DFT results

We ran DFT (PBEsol) on SnSi5C6 [Cm] and found that its mean distance from the Sn site to its 4 nearest neighbours is 2.088 Å.

When SrAg4SnO4 [C2] is calculated with DFT (PBE), the mean distance from the Sn site to its 4 nearest neighbours is 2.218 Å.

When SnHgZnTe3 [Cm] is calculated with DFT (r2SCAN), the mean distance from the Sn site to its 4 nearest neighbours is 3.093 Å.

We ran DFT (PBEsol) on Ge13Sn3 [Cm] and found that its mean distance from the Sn site to its 4 nearest neighbours is 2.609 Å.

We ran DFT (PBE) on Sn4Si3C [Pm] and found that its mean distance from the Sn site to its 4 nearest neighbours is 2.908 Å.

We ran DFT (PBEsol) on LaSn2TaO6 [C2/m] and found that its mean distance from the Sn site to its 4 nearest neighbours is 2.327 Å.

When SnSi11 [Cm] is calculated with DFT (PBEsol), the mean distance from the Sn site to its 4 nearest neighbours is 2.527 Å.

We ran DFT (r2SCAN) on SnGeSiO6 [P2] and found that its mean distance from the Sn site to its 4 nearest neighbours is 1.925 Å.